Calculated properties

C₁₄H₁₆O₅ [P1̄, #2] by r2SCAN+rVV10 -> effective electron mass at 6° to the a* axis 13 m0, electron effective mass at 7° from the b axis 35 m0
LiLa2MoO6 [P21/c] by r2SCAN+U -> on-site magnetic moment m_Mo 0.51 Bohr magnetons
triclinic bikitaite (LiAlSi₂O₆·H₂O) by DFT (r2SCAN) -> hole effective mass at 10° from [011] 2.7 m0, hole effective mass mh* at 10° from the (100) normal 3.7 m0
Mg₅CrSe₆ [C2/m, #12] by DFT (r2SCAN) -> 3d-projected electron count per Cr site in the occupied bands 4.7, chromium 3d band centre (filled states only, valence band top at zero) -2.14 eV, 4p-projected electron count per Se site in the occupied bands 5.3, selenium 4p band centre (filled states only, valence band top at zero) -3.70 eV
KLiS [P6₃/mmc, #194] by DFT (r2SCAN) -> energy separation ΔE to the next valence band 0.00 eV
K₄IBr₃ [Cmmm, #65] by r2SCAN+rVV10 -> average electron effective mass 0.38 m0
Sr3Sc2ZrAs6 [C2/m] by r2SCAN+rVV10 -> electronic density of states at the Fermi level N(EF) 0.41 per eV per atom
HoPdAs [Pnma, #62] by DFT (r2SCAN) -> CIELAB lightness 74, a* value -1, CIELAB yellow-blue coordinate b* 3, chroma in the CIE L*a*b* colour space 3
GdSb₂O₄I [P4/mmm, #123] by DFT (r2SCAN) -> electric field gradient Vzz at Gd -9.15 ×10²¹ V/m², asymmetry parameter η of the Gd EFG tensor 0.00, magnitude of the Gd quadrupole coupling constant 281 MHz, highest NQR transition frequency for Gd 140 MHz, electric field gradient Vzz at Sb -15.4 ×10²¹ V/m², asymmetry parameter η of the Sb EFG tensor 0.00
LaFe₆Si₆ [P6/mmm, #191] by DFT (r2SCAN) -> bulk elastic modulus 138 GPa
TlAg₃TiTe₄ [P4̄3m, #215] by r2SCAN+rVV10 -> average electron effective mass 2.00 m0
Sr2MgAg3Zn4 [P-4m2] by DFT (r2SCAN) -> Drude plasma frequency 5.31 eV, r.m.s. Fermi speed 6.53 ×10⁵ m/s, ρ0λ product 12.6 ×10⁻¹⁶ Ω m², ħω_p,min 4.25 eV, largest principal plasma frequency 5.77 eV, ρλ product along the best axis 10.7 ×10⁻¹⁶ Ω m²
Yb(SeO₃)Cl [Pnma, #62] by DFT (r2SCAN) -> density 5.18 g cm⁻³
Sc₄Ag₃Ga [P4/mmm, #123] by DFT (r2SCAN) -> CIELAB lightness 72, a* value 5, CIELAB yellow-blue coordinate b* 2, chroma in the CIE L*a*b* colour space 6
RaCoF₆ [C2/m, #12] by r2SCAN+U -> volume per atom 14 A^3/atom
La₂Ni₄SbP₃ [P4̄m2, #115] by DFT (r2SCAN) -> mean imaginary part of the interband dielectric function from 800 to 2500 nm 28